r²SCAN predicts that a Si dangling bond (backed by three Si, a model of the Pb1 centre) near the interface of SiO2/Si(001) (model 2) (1.1 Å into the Si from interface 2, total charge 0, reaction: Si• + HF → Si-F + H) (remark: one path at one site in one model; the released atom ends up bonded, not free; an end point may not be fully relaxed; not checked against measurements) has an initial-state energy relative to the isolated neutral dangling bond and gas-phase HF of -0.16 eV and an energy of the transition state with respect to the neutral dangling bond plus free HF of 1.13 eV.